Formula, System, Method, Remark, E_el(quartet) − E_el(doublet) [eV]
gaseous Ir(OMe)2, name: dimethoxoiridium, PBE0-D3(BJ)//ωB97X-D3(BJ), a ground state's spin is unsure, 0.18
gaseous WO2⁻, "doublet, anion of: tungsten dioxide", B2GP-PLYP-D3(BJ)//ωB97X-D3(BJ), spin-contaminated, 0.17
gaseous RuCl2Br2⁺, "doublet, cation of: dibromodichlororuthenium", ωB97M-V//ωB97X-D3(BJ), -, 0.30
gaseous Ru(OMe)3, name: trimethoxoruthenium, r2SCAN-D4//ωB97X-D3(BJ), -, 0.38
gaseous Ir(NMe2)⁻, "doublet, anion of: (dimethylamido)iridium", r2SCAN-D4//ωB97X-D3(BJ), -, 0.21
gaseous W(CO)3(PH3)⁺, "doublet, cation of: tricarbonyl(phosphine)tungsten", B2GP-PLYP-D3(BJ)//ωB97X-D3(BJ), -, 0.53
gaseous Ta(NEtMe)3⁻, "doublet, anion of: tris(ethylmethylamido)tantalum", ωB97M-V//ωB97X-D3(BJ), the ion is at best metastable, 0.41
gaseous RhF2(OH)⁻, "doublet, anion of: difluoro(hydroxo)rhodium", B2GP-PLYP-D3(BJ)//ωB97X-D3(BJ), -, 0.31
gaseous MoCp(OMe)2, name: (cyclopentadienyl)dimethoxomolybdenum, PBE0-D3(BJ)//ωB97X-D3(BJ), -, 0.05
gaseous OsH4⁺, "doublet, cation of: osmium tetrahydride", PBE0-D3(BJ)//ωB97X-D3(BJ), -, 0.24
gaseous TaCl(OMe), name: chloro(methoxo)tantalum, ωB97M-V//ωB97X-D3(BJ), a ground state's spin is unsure; spin-contaminated, 0.16
gaseous MoOFCl⁻, "doublet, anion of: chlorofluorooxomolybdenum", r2SCAN-D4//ωB97X-D3(BJ), -, 0.19
gaseous W(CO)(NO), name: carbonyl(nitrosyl)tungsten, ωB97M-V//ωB97X-D3(BJ), "the quartet is spin-contaminated, so the true gap may differ much", 0.15
gaseous W(NtBu)2⁻, "doublet, anion of: bis(tert-butylimido)tungsten", ωB97M-V//ωB97X-D3(BJ), -, 0.21
gaseous WF4⁻, "doublet, anion of: tungsten tetrafluoride", PBE0-D3(BJ)//ωB97X-D3(BJ), -, 0.05
gaseous Ta(NMe2)3⁻, "doublet, anion of: tris(dimethylamido)tantalum", ωB97M-V//ωB97X-D3(BJ), the ion is at best metastable, 0.43
gaseous NiCl2(OMe2)⁺, "doublet, cation of: dichloro(dimethyl ether)nickel", ωB97M-V//ωB97X-D3(BJ), a ground state's spin is unsure; spin-contaminated, 0.09
gaseous RuO2Br2⁻, "doublet, anion of: dibromodioxoruthenium", r2SCAN-D4//ωB97X-D3(BJ), -, 0.12
gaseous Rh(thd)⁻, "doublet, anion of: (2,2,6,6-tetramethyl-3,5-heptanedionato)rhodium", B2GP-PLYP-D3(BJ)//ωB97X-D3(BJ), a ground state's spin is unsure, -0.13
gaseous WF3(OH)⁻, "doublet, anion of: trifluoro(hydroxo)tungsten", B2GP-PLYP-D3(BJ)//ωB97X-D3(BJ), -, 0.28
gaseous NbF3⁻, "doublet, anion of: niobium trifluoride", B2GP-PLYP-D3(BJ)//ωB97X-D3(BJ), a ground state's spin is unsure, 0.07
gaseous OsOF4⁻, "doublet, anion of: tetrafluorooxoosmium", B2GP-PLYP-D3(BJ)//ωB97X-D3(BJ), -, 0.18
gaseous CoCp(C2H4)2⁺, "doublet, cation of: (cyclopentadienyl)bis(ethylene)cobalt", PBE0-D3(BJ)//ωB97X-D3(BJ), -, 0.28
gaseous CoI(CO)3⁺, "doublet, cation of: tricarbonyliodocobalt", r2SCAN-D4//ωB97X-D3(BJ), a ground state's spin is unsure, 0.37
gaseous MoOBr2⁻, "doublet, anion of: dibromooxomolybdenum", B2GP-PLYP-D3(BJ)//ωB97X-D3(BJ), -, 0.31
gaseous Ru(N2)⁻, "doublet, anion of: (dinitrogen)ruthenium", ωB97M-V//ωB97X-D3(BJ), spin-contaminated, 0.33
gaseous Mo(cod)(CO)⁻, "doublet, anion of: carbonyl(1,5-cyclooctadiene)molybdenum", B2GP-PLYP-D3(BJ)//ωB97X-D3(BJ), spin-contaminated, 0.56
gaseous Ni(OH)(acac)⁺, "doublet, cation of: (acetylacetonato)(hydroxo)nickel", B2GP-PLYP-D3(BJ)//ωB97X-D3(BJ), a ground state's spin is unsure, 0.03
gaseous ZrBr2⁻, "doublet, anion of: zirconium dibromide", ωB97M-V//ωB97X-D3(BJ), a ground state's spin is unsure, 0.32
gaseous Ti(OiPr)2⁻, "doublet, anion of: diisopropoxotitanium", ωB97M-V//ωB97X-D3(BJ), -, 0.70
gaseous IrF(CO)⁺, "doublet, cation of: carbonylfluoroiridium", PBE0-D3(BJ)//ωB97X-D3(BJ), -, 0.21
gaseous Zr(NMe2), name: (dimethylamido)zirconium, PBE0-D3(BJ)//ωB97X-D3(BJ), a ground state's spin is unsure, -0.01